Calculations on Li3Tl (Fm-3m) (-0.5% biaxial strain in the (111) plane) with PET-OMAD-S (machine-learned potential) yield an energy relative to the unstrained cell of 0.192 meV/atom and a mean in-plane stress, positive in tension of -0.334 GPa.